Calculated properties

With r2SCAN+rVV10, we obtain for the reaction N-H* + Ni(dmap)2 → N-Ni(dmap)* + Hdmap (Ni(dmap)2 = bis(1-dimethylamino-2-propoxo)nickel) on amorphous Si3N4 surface with 4.3 NH2 nm⁻² and 4.3 NH nm⁻² (in-plane cell area 2.33 nm²) (remark: its edge-sharing tetrahedra may be unusually reactive; one patch of a glass that a learned potential made; the slab has a lower form) a product-state length of the newly formed Ni–N bond of 1.77 Å.